Nb14CrN15 [P-62m]
functional: r²SCAN
ΔEf: -1.28 eV atom⁻¹

AlCu3P2 [R3m]
functional: r2SCAN+rVV10
ΔEf: -0.25 eV atom⁻¹